First-principles data

Formula	Symmetry	Case	Method	Remark	Result
transfer of SiCl2 from adsorbed cyclo[C(CH2CH3)(SiCl2)CHCHCHCH] to the Si-terminated (111) face of NiSi2 to leave an adsorbed EtCp ligand	-	-	rev-vdW-DF2	-	C-Si distance in the transition state (breaking bond) 2.54 Å; magnitude of the transition state's imaginary frequency (rigid slab) 240 cm-1; net Bader charge on the adsorbate in the transition state -1.53 e; zero-point correction to the forward barrier -0.07 eV
α-cristobalite SiO2(101) with 4.9 single silanols per nm²	-	band of the O-H stretch of hydrogen-bonded OH bonded to Si (the lower in wavenumber of 2 such; one mode per cell) at the reacting site before the step O-Hf(C5H5)(NMe2)2* → O-HfH(C5H5)(NMe2)* + MeN=CH2 (earlier: HfCp(NMe2)3 binds at O-H and loses NMe2 as HNMe2), 1.6 nm² cell	r²SCAN+rVV10	such values missed their lab check in r2SCAN+rVV10	harmonic wavenumber 2596 cm-1; harmonic wavenumber with D in place of H 1914 cm-1
gas-phase DEA reaction IrO2Cl2 + e⁻ → IrO2Cl⁻ + Cl	-	-	B2GP-PLYP-D3(BJ)//ωB97X-D3(BJ)	not checked against measurements; spin-contaminated	thermochemical threshold energy at 0 K -1.47 eV
gas-phase HCl activation by RhCl(PF3)2 through oxidative addition to yield RhHCl2(PF3)2	-	-	transition-state theory with Eckart tunneling on PW6B95-D3(BJ)//ωB97X-D3(BJ)	the same calculation in ωB97M-V missed its lab check on rates; overstated, as the saddle lies below the reactants; may be far slower at low pressure	log10 of the rate constant in cm³ molecule⁻¹ s⁻¹ (100 °C, high-pressure limit) -12.2; log10 of the rate constant in cm³ molecule⁻¹ s⁻¹ (200 °C, high-pressure limit) -12.4; log10 of the rate constant in cm³ molecule⁻¹ s⁻¹ (300 °C, high-pressure limit) -12.5; log10 of the rate constant in cm³ molecule⁻¹ s⁻¹ (400 °C, high-pressure limit) -12.5
vacuum-separated HfO2 (001) slab containing 2 cation planes and constructed from the non-centrosymmetric orthorhombic structure (space group Pca2_1)	-	polar along c, unpassivated, lateral cell optimized, areas and face polarities as cut	one-shot HSE06 on r²SCAN+rVV10 orbitals and geometries	not checked against measurements	energy of the crystal that it was cut from relative to the bulk monoclinic (P21/c) phase 71.9 meV per cation
N2H4* dissociation to NH2NH* + H* on CH2CHCH2/Rh(111) with 2.0 CH2CHCH2 species/nm²	-	supercell area of 1.01 nm²	rev-vdW-DF2	-	N-H distance in the transition state (breaking bond) 1.55 Å; magnitude of the transition state's imaginary frequency (rigid slab) 848 cm-1; net Bader charge on the adsorbate in the transition state -0.04 e; zero-point correction to the forward barrier -0.22 eV
amorphous Al2O3 with 7.2 OH per nm²	-	reaction [C5HF6O2]* + MoO2Cl2 → Cl* + [C5HF6O2]MoO2Cl at a full inhibitor layer of hexafluoroacetylacetone (enol) (bound by Hhfac + OH* → C5HO2F6* + H2O; 2.7 per nm²), less one molecule per cell,, 1.11 nm² cell	rev-vdW-DF2//r²SCAN+rVV10	not checked against measurements; from a constrained structure, not a true saddle; one patch of a glass that a learned potential made; the constraint may raise the top; the products lie above the transition state; the slab has a lower form	transition-state energy (relative to the separated reactants) 0.89 eV
bare W(110)	-	reacted GeH4 (split into GeH (on W) and 3 × H (on W)), coverage 0.88 per nm²	r²SCAN on r²SCAN+rVV10 geometries	other products may be lower	work function with the adsorbate 4.77 eV
amorphous Si36F8O68 representing fluorosilicate glass (SiOF) with 7 at.% F	-	one Ar atom, at the bottleneck of one simulation cell, within a ring of 11 Si and 11 O, centered 2.1 Å from the nearest atom of the unperturbed glass, shortest contact Ar···O 2.78 Å	rev-vdW-DF2 on r²SCAN+rVV10 geometries	not checked against measurements; the glass is a bond-switching model	barrier to permeation (highest point of the easiest path through the glass, relative to the free gas) 0.74 eV; barrier to diffusion (highest point of the easiest path through the glass, relative to the lowest site) 0.96 eV
initially bare Au(100), after adsorbing 17.8 Br per nm²	-	1.34 nm² cell	r²SCAN+rVV10	a rebuilt layer, which a real surface needn't reach; from a provisional projection	mean ICOHP of the intact back bonds to Au before the modification (surface Au bonded to 1 Br of the added atoms) -0.67 eV; mean ICOHP of the intact back bonds to Au after the modification (surface Au bonded to 1 Br of the added atoms) -0.77 eV
gaseous ZrF4	-	name: zirconium tetrafluoride	ωB97M-V//ωB97X-D3(BJ)	-	vertical ionization energy 15.06 eV
CH3CH2CH3_ads → CH3CH2CH2_ads + H_ads step on the Ru/Si-terminated surface of CsCl-type RuSi(110)	-	-	RPBE//rev-vdW-DF2	not checked against measurements	reaction energy (each species adsorbed separately) 0.92 eV
dimethylaluminium chloride adsorbed on Si(100)-(2×1) terminated by one Br on each dimer atom	-	coverage 0.85 per nm², reacted: split into AlCH3ClBr (with Br from the surface, unbound) and CH3 (on Si), 1 Al-C bond opened	HSE06-D3//r²SCAN+rVV10	not checked against measurements; counts from the monomer, though the vapour can be largely dimers; other products may be lower	reactive adsorption energy from the gas (negative if exothermic) -1.37 eV
rutile tin dioxide	P42/mnm	Ti replacing Sn, 1e20 neutral defects per cm³ at 300 K, in the relaxation time approximation	HSE06 (partly with r²SCAN force constants) + T-matrix and Boltzmann transport	the same calculation in r2SCAN missed its lab check	phonon frequency (below which 50% of the heat is carried) 2.9 THz; phonon mean free path (below which 50% of the heat is carried) 82 nm
body-centered cubic molybdenum	-	vacancy-mediated Zn diffusion on the Mo sublattice, path: the lowest for long-range travel	RPBE	the same calculation in PBEsol missed its lab check	lowest principal value of the saddle's elastic dipole less the ground state's orientation average (positive if it expands the crystal) -2.8 eV; middle principal value of the saddle's elastic dipole less the ground state's orientation average (positive if it expands the crystal) 2.1 eV; highest principal value of the saddle's elastic dipole less the ground state's orientation average (positive if it expands the crystal) 3.0 eV
wurtzite-structure ZnO with 12.5% cation-site occupancy by indium and 6.25% charge-compensating metal-site vacancies	-	unstressed, disorder represented by a single Zn39In6O48 quasirandom cell	r2SCAN meta-GGA	not checked against measurements	electromechanical coupling kt² 11.6 %
reaction dmap* + NH3* → Hdmap* + NH2* on Ni(111)	-	Hdmap: 1-dimethylamino-2-propanol, dmap: 1-dimethylamino-2-propoxide	r²SCAN+rVV10//rev-vdW-DF2	the same calculation in rev-vdW-DF2 missed its lab check	activation barrier from the separately adsorbed reactants 1.34 eV
the gas-phase reaction AlH(NMe2)2 → AlH(NMe2) + NMe2	-	-	a collision-limit estimate on PBE0-D3(BJ)	not checked against measurements	log10 of an upper bound on the high-pressure rate constant in s⁻¹ (200 °C) -19.9; log10 of an upper bound on the high-pressure rate constant in s⁻¹ (300 °C) -13.0; log10 of an upper bound on the high-pressure rate constant in s⁻¹ (400 °C) -8.1
rock salt Ga0.75Sc0.25N with In on 8.33% of the cation sites	-	stress-free, one quasi-random Ga32Sc12In4N48 cell	DFT (PBEsol)	the same calculation in r2SCAN+rVV10 missed its lab check	energy relative to the wurtzite phase 432.9 meV per formula unit
dissociation of adsorbed CH2C(CH)OH into adsorbed CH2C(CH)O and H on Ru(0001)	-	-	RPBE//rev-vdW-DF2	not checked against measurements	reaction energy (each species adsorbed separately) -0.15 eV
wz-GaN with a cation-site Lu concentration of 8.33%	-	film orientation (0001), 0% biaxial strain, single quasi-random Ga44Lu4N48 supercell, mono-domain	r²SCAN+rVV10	this method missed its lab check	piezoelectric constant d33,f of a clamped film (along its normal) 3.03 pm/V
gas-phase dissociative electron attachment e⁻ + Sn(CH2Ph)Cl3 → SnCl3 + CH2Ph⁻	-	-	ωB97M-V//ωB97X-D3(BJ)	not checked against measurements	thermochemical threshold energy at 0 K 1.55 eV
TiSi2 (titanium disilicide)	Fddd	P randomly substituted for Si, concentration 18% on the silicon sublattice, 11.9 per 100 sites overall	r²SCAN on PBEsol geometries	-	density of states at the Fermi level 0.22 states/(eV atom)
amorphous TiO2 with 4.1 OH/nm²	-	HfCl4 adsorbed on a full inhibitor layer of (dimethylamino)trimethylsilane (bound by SiMe3(NMe2) + H* → SiC3H9* + C2H7N; 3.4 per nm²), less one molecule per cell,, surface cell area 1.46 nm²	ωB97M-V//r²SCAN+rVV10	not checked against measurements; includes a rearrangement of the surface; one patch of a glass that a learned potential made	molecular adsorption energy (negative if bound) -1.97 eV
Pca2₁ ZrO2 with 6.25% Y on cation sites and compensating vacancies on 1.56% of O sites, dopants filling adjacent cation planes perpendicular to the b axis in turn	-	zero external stress, Zr30Y2O63 periodic cell, one domain, index 1 for the long axis and 3 for the polar axis, pointing along P relative to fluorite	DFT (PBEsol)	not checked against measurements	piezoelectric constant e33 -1.59 C/m²; piezoelectric constant e31 -1.32 C/m²; piezoelectric constant e32 -1.80 C/m²; piezoelectric constant e15 -0.21 C/m²; piezoelectric constant e24 0.75 C/m²
β-gallium oxide	C2/m	missing O atom neighboring Mg replacing Ga, charge 0, spin 1/2, on the O site with 3 Ga at a mean 1.91 Å and the Ga site with 6 O at a mean 2.00 Å, about C1 symmetry, nucleus: O with 3 Ga at 1.84 to 1.95 Å, 1.84 Å from the atom with the most spin	r²SCAN on HSE06 geometries	this charge is never the stable one	quadrupole coupling eQVzz/h of ¹⁷O 6.59 MHz; net spin on the atom (in its Voronoi cell) 0.063 electrons
gas-phase dissociative electron attachment e⁻ + WO2Me → W(O)Me + O⁻	-	-	PBE0-D3(BJ)//ωB97X-D3(BJ)	not checked against measurements	thermochemical threshold energy at 0 K 5.90 eV
Ge (germanium)	Fd-3m	ordered alloy with Pb substituting for 1 of 16 Ge atoms, Ge15Pb (F-43m), uncharged cell, stretched in the [111] direction with all other strains free to relax	r2SCAN meta-GGA	-	transverse strain (along [1-10], at 1% tensile strain) -0.2 %; transverse strain (along [1-10], at 2.5% tensile strain) -0.4 %; transverse strain (along [1-10], at 5% tensile strain) -0.7 %; transverse strain (along [1-10], at 7.5% tensile strain) -0.9 %; transverse strain (along [1-10], at 10% tensile strain) -1.1 %; transverse strain (along [1-10], at 12.5% tensile strain) -1.3 %
gaseous OCH3	-	name: methoxy radical	r²SCAN-D4//ωB97X-D3(BJ)	not checked against measurements	vertical ionization energy 10.58 eV; adiabatic ionization energy (the cation is rearranged) 7.44 eV; vertical electron affinity 1.17 eV; anion vertical detachment energy 1.50 eV
non-crystalline In-Ga oxide of metal composition In:Ga = 1:2	-	O atom (bonded to 2 In and 1 Ga at 1.81 to 2.10 Å), quenched structure 1, no defects	HSE06 on r²SCAN geometries	such values missed their lab check; a learned potential made the glass	quadrupole coupling C_Q of ¹⁷O 5.28 MHz
bixbyite yttrium oxide	-	missing O atom, charge -1, spin 1/2, about C1 symmetry, nucleus: Y with 6 O at 2.25 to 2.34 Å, 3.85 Å from the atom with the most spin	HSE06 hybrid DFT	-	net spin on the atom (in its Voronoi cell) 0.075 electrons; net s spin on the atom (in its PAW sphere) 0.003 electrons; net p spin on the atom (in its PAW sphere) 0.007 electrons; net d spin on the atom (in its PAW sphere) 0.042 electrons; net f spin on the atom (in its PAW sphere) 0.002 electrons
clean (111) surface of iridium	-	C atom (bonded to 2 H and 2 C) of intact adsorbed EtCOOH, adsorbed at an areal density of 0.98/nm²	r²SCAN on r²SCAN+rVV10 geometries	-	Bader charge of C (ground state) 0.03 e